Simulation summary

When Nd3Gd(BO3)4 in P1 is calculated with r2SCAN (remark: 4f moments left out; the magnetic order is undecided), the largest site-resolved magnetic moment is 6.87 μB, the J_s is 0.34 T and the magnetic energy difference ΔE = E_other − E_FM (lowest-energy other order) is 0.0 meV per magnetic atom.
When Nb2BeBP in Pmm2 is calculated with r2SCAN, the total magnetic moment per atom is 0.00 Bohr magnetons per atom.